Simulation summary

Crystal & Symmetry & Case & Theory & Work function φ [eV] \\
\hline
RhPtCu2 & R3m & (11-20) surface, 4.0 Å film & GGA-PBEsol & 4.8 \\